Calculated properties

r2SCAN ΔSCF on r2SCAN+rVV10 geometries predicts that a surface Ru atom (bonded to 6 Al and 4 Ru, and to Ti of the adsorbate; 0.1 Å below the adsorbate-free surface's top heavy atom) beside intact adsorbed Ti(OMe)4 on clean RuAl(110) (coverage 1.00 × 10¹⁴ cm⁻²) (remark: its lab check passed, but had no case like this) has a Ru 3d5/2 relative binding energy (substrate line set to zero) of 0.13 eV, a Ru 3d5/2 CLS in the initial-state approximation, relative to the substrate peak of 0.06 eV and a final-state component of the Ru 3d5/2 CLS (referenced to the substrate line) of 0.07 eV.